formula	system	method	remark	result
hydrogen-terminated silicon (110) with one Si-H bond per top-layer atom	etch step Cl2(g) → Cl (on a further Si) + Cl (on the site's own Si and its neighbour Si), with the surface's Si-Si and Si-Si parted (the first reaction of Cl2 near the Si-Si back bond of (*Si)(*SiH)2SiCl), 1.25 nm² surface cell	HSE06-D3(BJ)//r2SCAN+rVV10	r2SCAN+rVV10 missed its lab check on barriers; a lower path may exist; another bond may react more easily	E(TS) − E(adsorbed reactants) 0.90 eV; transition state energy ETS referenced to the free reactants 0.69 eV; back-reaction barrier 1.28 eV; ΔE‡_overall (maximum of Ej − Ei with state j after state i) 0.90 eV
hydrogen-terminated germanium (110) with one Ge-H bond per top-layer atom	etch step (*Ge)(*GeH)2GeBr + HBr(g) → (*GeH)2GeBr2 + *GeH (HBr breaking the Ge-Ge back bond), 1.36 nm² surface cell	r2SCAN+rVV10	this method missed its lab check on barriers	E(TS) − E(adsorbed reactants) 1.94 eV; transition state energy ETS referenced to the free reactants 1.72 eV; back-reaction barrier 1.94 eV
bare Rh(111) surface	reaction NMe2* → NMe* + CH3* (ligand's decomposition on a metal; following HNMe2 → NMe2* + H), 0.99 nm² surface cell	r2SCAN+rVV10	not checked against measurements; r2SCAN+rVV10's magnetism here may be an artefact	activation energy 1.60 eV; reverse barrier height Eb,rev 1.76 eV
bare TiN(100)	etch step CF4(g) → CF3 (on 2 Ti) + F (on 1 Ti) (CF4 breaking its C-F bond), 1.16 nm² cell	RPBE//r2SCAN+rVV10	not checked against measurements	forward activation barrier starting from the adsorbed reactant 0.94 eV; apparent activation barrier relative to the separated reactants 1.16 eV; transition-state energy relative to the final state, ETS − EFS 2.78 eV; maximum energy climb along the reaction path, from any state to a later one 1.16 eV
amorphous phase of CaMgSi2O6	reaction Ca-O + H2 → Ca-H + H-O of one molecule with one Ca-O bond, calcium–oxygen bond of 2.33 Å taken as representative, attacked calcium with 8 O neighbours, leaving oxygen bonded to 1 Si, 1 Mg and 2 Ca at 84°, 91° and 140° to the bond	PBE0-D3(BJ) on r2SCAN+rVV10 geometries	barely checked against measurements; a learned potential made the glass; other bonds change too; probably about 0.2 eV too low, to judge by coupled cluster on molecules; the search is unsure in glasses with a metal; includes the molecule's move from another atom, where it may react more easily	activation energy relative to the molecule's lowest-energy state next to the bond 1.48 eV
amorphous SiO2 surface bearing 1.4 free OH groups per square nanometer	etch step (*O)3Si(OH) + HF(g) + NH3(g) → (*O)3SiF + H2O(g) + NH3(g) (HF replacing OH, with NH3 as the proton's relay), at the Si atom initially coordinated to four O atoms at 1.62, 1.64, 1.64 and 1.66 Å, breaking the 1.62 Å bond, 1.45 nm² supercell	HSE06-D3(BJ)//r2SCAN+rVV10	r2SCAN+rVV10 missed its lab check on barriers; a higher saddle may lie on the way; a lower path may exist; one patch of a glass that a learned potential made; one site of one small amorphous model; other bonds change too; the barrier may be largely the molecule's release from another site; the saddle covers only part of the step; the surface is metastable, as it has a lower form	E(TS) − E(adsorbed reactants) 1.40 eV; transition state energy ETS referenced to the free reactants -0.65 eV; ΔE_overall (maximum of later-state minus earlier-state energy, incl. desorption) 2.26 eV
diamond(111), with one H on each top C atom	reaction C-H* + ZnEt2 → C-ZnEt* + C2H6 (ligand exchange on a hydrogen-ended surface), 0.88 nm² cell	rev-vdW-DF2//r2SCAN+rVV10	not checked against measurements	surface reaction barrier from the adsorbed reactant, E_act 2.70 eV; relative energy of the transition state (zero = separated reactants) 2.28 eV; activation energy of the reverse reaction starting from the adsorbed products 2.65 eV; ΔE‡_overall, largest rise from any state to a subsequent one, desorption step included 2.70 eV
(0001) β-Si3N4 bearing 6.0 Si-H bonds and 6.0 NH groups per nm²	etch step (*N)2(*NH)SiH + HF(g) + NH3(g) → (*N)(*NH)SiHF + *NH + NH3(g) (HF breaking the Si-N back bond (to *N), with NH3 as the proton's relay), 1.50 nm² surface cell	rev-vdW-DF2//r2SCAN+rVV10	r2SCAN+rVV10 missed its lab check on barriers	E(TS) − E(adsorbed reactants) 1.06 eV; transition state energy ETS referenced to the free reactants -0.05 eV; reverse barrier height measured from the adsorbed product state 0.18 eV
otherwise uncovered (11-20) surface of InN	reaction NH3(g) + CH3* → NH2* + CH4(g) (exchange with a surface group; the molecule's H atom bonds to the surface group's C atom, and the rest of the molecule stays on the surface) at a surface In atom, H adsorbed on a neighbouring N atom, 1.40 nm² slab cell	ωB97M-V//r2SCAN+rVV10	not checked against measurements	surface reaction barrier from the adsorbed reactant, E_act 1.93 eV; relative energy of the transition state (zero = separated reactants) 0.32 eV; activation energy of the reverse reaction starting from the adsorbed products 0.52 eV
bare Al(111)	reaction H2O → OH* + H* (dissociative adsorption), 1.10 nm² cell	r2SCAN+rVV10	this method missed its lab check on barriers	surface reaction barrier from the adsorbed reactant, E_act 0.69 eV; relative energy of the transition state (zero = separated reactants) 0.27 eV; reverse barrier height Eb,rev 0.88 eV
amorphous phase of Si2N2O	reaction Si-N + H2S → Si-SH + H-N of one molecule with one Si-N bond, for the bond with the lowest-energy transition state found	PBE0-D3(BJ) on r2SCAN+rVV10 geometries	barely checked against measurements; a learned potential made the glass; probably about 0.2 eV too low, to judge by coupled cluster on molecules; the attacked bond doesn't fully break	activation energy relative to the molecule's lowest-energy state next to the bond 0.89 eV
amorphous Al2O3 surface bearing 7.2 OH groups per nm²	reaction O-H* + InMe3 → O-InMe2* + CH4 (first ligand exchange), 1.11 nm² surface cell	r2SCAN+rVV10	this method missed its lab check on barriers; one patch of a glass that a learned potential made	surface reaction barrier from the adsorbed reactant, E_act 0.52 eV; relative energy of the transition state (zero = separated reactants) -0.79 eV; activation energy of the reverse reaction starting from the adsorbed products 1.79 eV